compound & system & method & remark & solution energy relative to a free La atom [eV] \\
\hline
an extra La atom in amorphous Nb2O5 & charge +3, Fermi level at mid-gap, mean over cells' lowest sites & HSE06 on r2SCAN geometries & not checked against measurements; a learned potential made the glass; the glass settled further in some cells & -13.16 \\